Computed values

Within r²SCAN+U, triclinic Lu₃CuO₆ [P1̄] is found to have a net magnetic moment μ of 0.00 μB/atom.
Within DFT-r2SCAN, trigonal BaRu₂O₆ [P3̄1m] is found to have a net magnetic moment μ of 0.00 μB/atom.